Computed values

CoSi<sub>4</sub>Ti<sub>2</sub>Zr (space group Pm) | PET-OMat-S (machine-learned potential) | shear modulus (VRH average) 67.00 GPa | E<sub>Hill</sub> 172.5 GPa
In<sub>2</sub>PSb (space group R3m) | GGA-PBE | wavenumber of the lowest-lying optical phonon at the Brillouin zone centre (negative if imaginary) 43.86 cm^-1
AsBInSb (space group Pm) | r²SCAN | mean distance d<sub>avg</sub> of the 4 nearest atoms from the B site 2.185 angstrom
GaInS<sub>3</sub> (space group R32) | GGA-PBEsol | lattice parameter a 6.364 angstrom | lattice parameter c 17.04 angstrom | crystal density 4.681 g cm⁻³ | mean nearest-neighbor separation 2.474 angstrom | minimum first-shell coordination distance d<sub>min</sub> of Ga 2.420 angstrom | longest center-to-vertex distance in the Ga coordination polyhedron 2.530 angstrom
HfS<sub>6</sub>W<sub>2</sub> (space group P3m1) | LDA | density of states within about 0.2 eV of the Fermi energy 0.120 states/eV per atom
B<sub>2</sub>NP (space group R3m), [0001] axis strained uniaxially by +2.4% | PBE0 (remark: doubtful: the step to a band edge, which was taken from another method's bands, may not hold here) | calculated energy gap 1.46 eV
CaZrCo5Ni5 (space group Cmm2) | LDA | magnetization M 0.68 μB/atom
MgTe<sub>2</sub>Zn (space group P3m1) | PBE+D3 | calculated energy gap 1.37 eV
S<sub>3</sub>SeVW (space group P3m1), keeping the WMoS<sub>3</sub>Se lattice | LDA | density of states within about 0.4 eV of the Fermi energy 0.344 states/eV per atom | DOS spin polarization near E<sub>F</sub> -9.96 % | max. atomic spin moment m<sub>s</sub> 0.601 μB
K4CdP2 (space group R-3m) | r²SCAN | CBM effective mass 0.29 m0
O<sub>9</sub>Sr<sub>3</sub>Ti<sub>2</sub>Zr (space group P4/mmm) | MACE-MPA-0 (machine-learned potential) | volume per atom 13.2 Å^3/atom
Ga<sub>2</sub>InN<sub>3</sub> (space group Immm) | SevenNet-0+D3(BJ) (machine-learned potential) | E<sub>f</sub> -0.08 eV/atom
AlO<sub>7</sub>ScSi<sub>2</sub> (space group C2) | GGA-PBEsol | crystal density 3.465 g cm⁻³ | mean nearest-neighbor separation 1.696 angstrom | lattice parameter a 6.275 angstrom | b-axis length 8.148 angstrom | lattice parameter c 4.600 angstrom | β (conventional cell) 101.9 °
MgLaScO4 (space group I4mm) | mBJ | calculated direct band gap 4.100 eV
MoNbW<sub>2</sub> (space group Pmmm), -1.5% biaxial strain parallel to (001) | PET-OMat-S (machine-learned potential) | volume per atom 16.3 Å^3/atom
Fe<sub>3</sub>NV (space group P4/mmm) | GGA-PBEsol (remark: doubtful) | density of states within about 0.2 eV of the Fermi energy 0.954 states/eV per atom | DOS spin polarization near E<sub>F</sub> -8.36 % | max. atomic spin moment m<sub>s</sub> 2.228 μB
GaInSeTe (space group Ima2), [100] axis strained uniaxially by -1% | MACE-MPA-0 (machine-learned potential) | volume per atom 29.4 Å^3/atom
Al<sub>2</sub>Ga<sub>2</sub>InP<sub>5</sub> (space group R3m) | PET-MAD-S 1.6 (machine-learned potential) | volume per atom 21.4 Å^3/atom
double perovskite AgCs<sub>2</sub>F<sub>6</sub>In (space group Fm-3m) | GGA-PBEsol (remark: without LO-TO splitting) | highest phonon wavenumber at q = 0 (without LO–TO splitting) 472 cm^-1
C<sub>2</sub>Hf<sub>2</sub>NTi (space group I4mm), [110] axis strained uniaxially by -3% | GGA-PBEsol | density of states within about 0.2 eV of the Fermi energy 0.233 states/eV per atom | E<sub>strain</sub> 19.80 meV per atom | σ (uniaxial, tension positive) -19.48 GPa
Na<sub>4</sub>O<sub>3</sub>Sn (space group Cc) | r²SCAN | volume per atom 16.5 Å^3/atom
Ge<sub>3</sub>SSe<sub>3</sub>Sn (space group Pm), [010] axis strained uniaxially by +1.2% | rSCAN | calculated direct band gap 1.028 eV
GeSi (space group Imm2), +1% biaxial strain in (010), no Poisson relaxation | GGA-PBEsol | reciprocal of the direction-averaged inverse hole effective mass 0.136 m0 | E<sub>strain</sub> 2.506 meV per atom | ⟨σ<sub>∥</sub>⟩ (tension positive) 1.953 GPa
BiLi<sub>3</sub>O<sub>4</sub> (space group Pmn2<sub>1</sub>) | GGA-PBEsol | volume per atom 11.9 Å^3/atom